According to r²SCAN+rVV10, Ag2AuTe5 (C2/m) has a mean atomic volume of 26.5 Å³/atom.
According to r²SCAN, Fr3K(SeO3)2 (P-3m1, #164) has an electric field gradient (EFG) Vzz at oxygen nuclei of 13.7 ×10²¹ V/m², an O-site field-gradient asymmetry parameter of 0.07, a magnitude of the O quadrupole coupling constant of 8.51 MHz and a highest NQR transition frequency for O of 2.55 MHz.